DFT results

formula; symmetry; case; functional; remark; result
VAlSe4; I-4, tetragonal; neutral Al antisite on the vanadium site, biaxial ε∥ = +1.2% on (001), 30 atoms/cell; PBE; doubtful: the moment doesn't fit the electron count, so bands are partly filled on this k-mesh; "theoretical widest gap near the Fermi level 0.430 eV; theoretical gap between filled and empty levels 0.000 eV"
Al2RhRu; P4/mmm, tetragonal; substitutional Au on the Rh site, 25% Au-doped; rSCAN; -; density of states within about 0.4 eV of the Fermi level 0.196 states/eV per atom
anti-rutile Ti2N; -; (0 0 1) surface, slab thickness = 7.5 Å; LDA; -; surface energy 3.26 J/m2
ZrTiCu2; P4/mmm; -; MACE-MPA-0 (machine-learned potential); -; "elastic constant C44 50.57 GPa; Poisson's ratio (Hill average) 0.380"